[HSE06 ΔSCF on r²SCAN+rVV10 geometries] monoclinic HfO₂ with a fluorinated (001) face carrying bridging fluorine at an areal density of 7.6 nm⁻², surface Hf atom (bonded to 4 O, 2 F and H; 1.1 Å below the adsorbate-free surface's top heavy atom) beside intact adsorbed SiH4, surface concentration Γ = 0.95 nm⁻² (remark: its lab check passed, but had no case like this; one of several forms of this termination; the surface is metastable, as it has a lower form; its calibration, in a metal, may not carry over; less sure for a transition metal in a compound): Hf 4f7/2 core-level binding energy (CLBE, from the surface's pre-adsorption vacuum level, aligned to one measured peak) = 22.73 eV